Simulation summary

VAg (Pmma); MACE-MPA-0 (machine-learned potential); wavenumber of the lowest-lying optical phonon at the Brillouin zone centre (negative if imaginary): -27.19 cm⁻¹
Fr2CuAgTiS4 (C222); r²SCAN+D3(BJ)-ATM (remark: without LO-TO splitting); highest Γ-point phonon frequency: 422 cm⁻¹